DFT results

Q: What does r2SCAN give for a Ga atom (with a share of the trapped electrons; neighbours O at 1.87, 1.87 and 1.88 Å; nearest metal In at 2.60 Å; 3.42 Å from the defect) at interstitial H (charge -1; as a hydroxyl; nearest metals Zn at 2.3 Å, In at 2.6 Å, Zn at 2.9 Å, In at 2.9 Å and Ga at 2.9 Å) in amorphous InGaZnO4 of low density (5.53 g/cm³) (remark: not checked against measurements; a learned potential made the glass; metals trap two of the electrons, and in HSE06 such forms are almost never as stable as charge +1; without the cell's charged background, about 0.2 eV higher per unit of positive charge; with the core hole its sign may differ)?
A: The Ga 1s binding energy shift in the initial-state approximation, relative to the Ga mean in the pristine film is 0.16 eV and the initial-state Ga 1s core-level binding energy shift relative to the same atom in the defect-free structure is 0.25 eV.